First-principles data

r2SCAN gives Ti₅Si₂C₃ MAX phase a shear modulus μ of 142 GPa and an E of 339 GPa.
r2SCAN+rVV10 gives Zn₂In₂Se₅ (C2, #5) a cell volume per atom of 25.9 Å³/atom.
r2SCAN gives Hf₂Ga₂N (Pmmn, #59) a cell volume per atom of 15.4 Å³/atom.
RPBE predicts that Ta₂ReOs (Fm3̄m, #225) (compare: elements) has a GGA-RPBE atomic volume of 16.50 Å³/atom and a RPBE formation energy of -0.348 eV atom⁻¹.
r2SCAN predicts that Pt2Ga3Si (Pn-3m) has a bulk modulus K of 144 GPa.
r2SCAN gives BaPt₅In₂ (C2/m, #12) an enthalpy of formation of -0.63 eV atom⁻¹.
r2SCAN+U gives Li₇Mn₂₀O₄₀ (Cm, #8) a theoretical density of 4.26 g/cc and an E_hull (compound itself excluded from the hull) of 29 meV atom⁻¹.
r2SCAN predicts that CrPt (C2/m, #12) has a cell volume per atom of 14.8 Å³/atom.